surface reaction CH3C_ads → CH3_ads + C_ads over Rh(100)
functional: r²SCAN+rVV10//rev-vdW-DF2
remark: the same calculation in rev-vdW-DF2 missed its lab check
Ea from the adsorbed reactant: 1.15 eV

loss of one O atom from adsorbed CHCHCCHO to the Ir(100) surface, leaving CHCHCCH* and O*
functional: optB88-vdW//rev-vdW-DF2
remark: the same calculation in rev-vdW-DF2 missed its lab check; the barrier may be too low, as DFT didn't follow the whole path
Ea from the adsorbed reactant: 1.09 eV

surface reaction CH3OH* → CH2OH* + H* over Ru(10-15) in the presence of 1.8 adsorbed acac groups per nm², 1.69 nm² cell, acac: acetylacetonate
functional: RPBE//rev-vdW-DF2
Ea from the adsorbed reactant: 1.05 eV
activation energy of the reverse reaction from the separately adsorbed products: 1.18 eV

reaction Ni(CH3N(CH3)CH2C(CH3)O)(dmap)* → Ni(dmap)* + CH3N(CH3)CH2C(CH3)O* on Ni-terminated δ-Ni2Si(100) (axes b < a < c), dmap: 1-dimethylamino-2-propoxide
functional: RPBE//rev-vdW-DF2
Ea from the adsorbed reactant: 0.17 eV

reaction AlH2(acac)* → AlH(acac)* + H* on Al-terminated Ni2Al3(10-11), acac: acetylacetonate
functional: optB88-vdW//rev-vdW-DF2
remark: the same calculation in rev-vdW-DF2 missed its lab check; a bond is so stretched that an adsorbate may be little more than its pieces
Ea from the adsorbed reactant: 0.42 eV

reaction MoCp2* → Mo(Cp)* + (Cp)* on Si-terminated hexagonal MoSi2(10-11)
functional: RPBE//rev-vdW-DF2
remark: the surface itself rearranges
Ea from the adsorbed reactant: 0.69 eV

elementary step NH2* → NH* + H* on the Al/Cu-terminated θ-CuAl2(101) surface
functional: optB88-vdW//rev-vdW-DF2
remark: the same calculation in rev-vdW-DF2 missed its lab check
Ea from the adsorbed reactant: 1.40 eV

the reaction MoOCl3* → MoOCl2* + Cl* on Mo(110) precovered with 10.7 CO per nm², 1.12 nm² cell
functional: r²SCAN+rVV10//rev-vdW-DF2
remark: the same calculation in rev-vdW-DF2 missed its lab check on clean surfaces' barriers; an adsorbed state may be short-lived; it may split as it lands; the saddle has no imaginary mode on a rigid slab; the top lies below the separated reactants or products
Ea from the adsorbed reactant: -0.18 eV

the reaction (MeCp)* → cyclo[C(CH2)CHCHCHCH]* + H* on Hf/N-terminated HfN(100)
functional: RPBE//rev-vdW-DF2
Ea from the adsorbed reactant: 1.29 eV

the reaction Al(CH3O)Cl* → AlCl* + CH3O* on Al-terminated D023-ZrAl3(110)
functional: r²SCAN+rVV10//rev-vdW-DF2
remark: the same calculation in rev-vdW-DF2 missed its lab check
Ea from the adsorbed reactant: 0.69 eV

reaction Co(tmeda)* → Co(CH3N(CH2)CH2CH2N(CH3)CH3)* + H* on Al/Co-terminated CoAl(110) precovered with 5.5 AlCl per nm², 0.91 nm² cell, tmeda: tetramethylethylenediamine
functional: r²SCAN+rVV10//rev-vdW-DF2
remark: the same calculation in rev-vdW-DF2 missed its lab check on clean surfaces' barriers; the energy of spin polarization is rev-vdW-DF2's; an adsorbed state may be short-lived; the slab's lower magnetic state isn't used
Ea from the adsorbed reactant: 0.82 eV
activation energy of the reverse reaction from the separately adsorbed products: 1.45 eV

dissociation of adsorbed SiH2I2 into adsorbed SiHI2 and H on Ni/Si-terminated NiSi(111) with 6.9 preadsorbed Cl atoms per nm², in-plane cell area 1.16 nm²
functional: optB88-vdW//rev-vdW-DF2
remark: the same calculation in rev-vdW-DF2 missed its lab check on clean surfaces' barriers; it may split as it lands
Ea from the adsorbed reactant: 0.98 eV

the reaction CH3NCH2* → CH3NCH* + H* on Ni(111)
functional: r²SCAN+rVV10//rev-vdW-DF2
remark: the same calculation in rev-vdW-DF2 missed its lab check
Ea from the adsorbed reactant: 0.16 eV
transition-state level on the energy profile, with the gas-phase reactant as zero: -1.35 eV

the reaction CH3CH2CH3* → CH3CH2CH2* + H* on Al-terminated NiAl(100)
functional: r²SCAN+rVV10//rev-vdW-DF2
remark: the same calculation in rev-vdW-DF2 missed its lab check
Ea from the adsorbed reactant: 0.96 eV
transition-state level on the energy profile, with the gas-phase reactant as zero: 0.68 eV

the reaction SiHCH3* → CH3* + SiH* on Sc/Si-terminated ScSi(010) (axes c < a < b)
functional: rev-vdW-DF2
remark: this method missed its lab check
Ea from the adsorbed reactant: 0.55 eV

reaction TiCpCl3* → TiCl3* + (Cp)* on Si-terminated C54-TiSi2(111) precovered with 13.9 H per nm², in-plane cell area 1.36 nm²
functional: optB88-vdW//rev-vdW-DF2
remark: the same calculation in rev-vdW-DF2 missed its lab check on clean surfaces' barriers; the surface itself rearranges; may include a further rebuilding of the surface; the path may rise further; a lower path may have been missed; only an estimate, as no saddle converged
Ea from the adsorbed reactant: 2.00 eV
transition-state level on the energy profile, with the gas-phase reactant as zero: 1.27 eV